Simulation summary

HSE06 on r2SCAN geometries gives an O atom (bonded to 1 In and 2 Ga; 3.09 Å from the defect) at an O vacancy holding one H (charge -1; as H on metal; the missing O was bonded to 1 Ga and 3 Zn; nearest metals Ga at 1.7 Å, Zn at 1.8 Å, Zn at 2.1 Å, Ga at 3.7 Å and In at 3.7 Å) in reduced-density amorphous InGaZnO₄ (ρ = 4.75 g cm⁻³) (remark: such values missed their lab check; a learned potential made the glass; it may ionize in a larger cell; metals trap two of the electrons, and in HSE06 such forms are almost never as stable as charge +1) a C_Q(¹⁷O) of 4.75 MHz.